DFT results

We ran r²SCAN+rVV10 on GaSiTe3 in C2/m and found that its formation energy from the elements is -0.2 eV per atom.
We ran DFT-r2SCAN on Au2Y3Si in P4/mmm (lattice fixed to that of Y3Au2Ga) and found that its bulk resistivity × MFP, c direction is 25.09 10⁻¹⁶ Ω m².
When InCr2B2 in Cmmm (uniaxial strain ε = +3% along [010]) is calculated with SevenNet-l3i5 (machine-learned potential) (remark: without LO-TO splitting), the ω_max(Γ) is 963 cm-1.
We ran DFT-PBEsol on Ga4AlP4As in Imm2 (+1.6% biaxial strain in the (010) plane) and found that its E(ε) − E(0) is 5.702 meV/atom and its average in-plane stress (tensile positive) is 2.715 GPa.
When CoCuPd8 in Cmmm is calculated with DFT-r2SCAN, the ρ is 11.30 g/cm3, the mean nearest-neighbour distance is 2.663 angstrom, the cell parameter a is 3.915 angstrom, the b lattice parameter is 18.67 angstrom, the lattice constant c is 3.917 angstrom and the average distance from the Pd site to its 12 nearest neighbors is 2.747 angstrom.
We ran DFT-r2SCAN on TiTaW2 in F-43m and found that its elastic constant C44 is 76.52 GPa, its Poisson's ratio (Voigt–Reuss–Hill average) is 0.348, its polycrystalline longitudinal sound velocity is 4.721 km s⁻¹, its shear sound speed (polycrystalline) is 2.277 km s⁻¹ and its elastic Debye temperature θD is 299.8 K.
When Cu2YP2 in P-3m1 is calculated with HSE03, the calculated bandgap is 0.0 eV.
When La2MnFeO6 in R-3 is calculated with optB86b-vdW (remark: doubtful: it includes the strain energy of another functional's geometry), the formation energy from the elements is -2.8 eV per atom.
We ran DFT-r2SCAN on Y2AlSi3 in Imm2 and found that its electron-phonon coupling strength λ is 0.496 and its electron mean free path (EMFP) at 300 K is 6.604 nm.
We ran DFT-r2SCAN on Ru2NbZr in Fm-3m and found that its electron mean free path (EMFP) at 300 K is 3.703 nm.
When Ti3Co2Ga in P4/mmm is calculated with MACE-MPA-0 (machine-learned potential), the bulk modulus B is 145 GPa.
When Cd2Zn4Se3Te3 in P3m1 is calculated with OFR2 (remark: doubtful: the gap is so narrow that the bands may be inverted), the direction-averaged hole mass mh (harmonic mean) is 0.255 mₑ.